Calculated properties

AsGa3P3Sb [Cm, monoclinic]; DFT-PBE; volume: 23.0 Å³/atom
C2Ge2Si3Sn [Pmm2, orthorhombic], +2.4% biaxial strain in the (001) plane; MACE-MPA-0 (machine-learned potential) (remark: doubtful: it relaxed to a cell whose proportions differ from the given one's by over 8%); volume: 17.0 Å³/atom